tetragonal Sc<sub>4</sub>FeZn<sub>3</sub> intermetallic [P4/mmm] / MS1 / density of states N(E) averaged over approximately E<sub>F</sub> ± 0.2 eV 0.650 states/eV per atom
trigonal ordered LaAgZn<sub>0.5</sub>Cd<sub>0.5</sub> [P-3m1] / MACE-MPA-0 (machine-learned potential) / VRH shear modulus G 20.72 GPa / modulus of elasticity (Hill average) 54.72 GPa / elastic stiffness coefficient c<sub>11</sub> 99.21 GPa / elastic stiffness coefficient c<sub>12</sub> 53.26 GPa / elastic stiffness coefficient c<sub>13</sub> 35.66 GPa / elastic stiffness coefficient c<sub>33</sub> 49.98 GPa
Sr2LuBiO6 [C2/m], -0.8% biaxial strain in the (010) plane / DFT (PBEsol) / effective mass of electrons 0.47 m₀
monoclinic C<sub>6</sub>Cl<sub>4</sub>S<sub>4</sub> [P2<sub>1</sub>/c], +2.4% uniaxial strain along [001] / rVV10 / average volume per atom 19.7 A^3/atom
Mn3Co4Pt [P-4m2] / SevenNet-0 (machine-learned potential) / average volume per atom 11.8 A^3/atom
triclinic In<sub>5</sub>AlAs<sub>2</sub>P<sub>4</sub> [P1], +0.5% biaxial strain in the (010) plane / DFT (PBEsol) / computed minimum direct band gap 0.619 eV
orthorhombic silver copper oxide (AgCu<sub>2</sub>O<sub>4</sub>) [Imma], -1.5% biaxial strain in the (010) plane, other dimensions held / r2SCAN meta-GGA / density of states N(E) averaged over approximately E<sub>F</sub> ± 0.4 eV 0.432 states/eV per atom / strain energy E<sub>s</sub> 3.941 meV per atom / ⟨σ<sub>∥</sub>⟩ (tension positive) -2.963 GPa
orthorhombic Mn<sub>3</sub>FePt<sub>2</sub>Ni<sub>6</sub> intermetallic [Pmm2] / r2SCAN meta-GGA / average volume per atom 12.3 A^3/atom
monoclinic ordered Ti<sub>5</sub>Ta<sub>0.5</sub>Nb<sub>0.5</sub> [C2/m], +2.4% biaxial strain in the (001) plane / DFT (PBEsol) / density of states N(E) averaged over approximately E<sub>F</sub> ± 0.4 eV 1.589 states/eV per atom / strain energy E<sub>s</sub> 2.745 meV per atom / ⟨σ<sub>∥</sub>⟩ (tension positive) 1.069 GPa
monoclinic RbMoO<sub>3</sub>Cl [P2<sub>1</sub>/m] / TM (remark: doubtful: it includes the strain energy of another functional's geometry) / E<sub>form</sub> -1.82 eV atom⁻¹
tetragonal TiAu<sub>4</sub> intermetallic [I4/m] / MS1 (remark: doubtful: it includes the strain energy of another functional's geometry) / E<sub>form</sub> -0.40 eV atom⁻¹
monoclinic Au<sub>4</sub>Ag<sub>2</sub>Cd<sub>3</sub> intermetallic [C2/m], -1.6% biaxial strain in the (010) plane / HSE06 hybrid DFT (remark: doubtful: the k-mesh, or the interpolation on it, may be too coarse) / strain energy E<sub>s</sub> 5.197 meV per atom / ⟨σ<sub>∥</sub>⟩ (tension positive) -3.056 GPa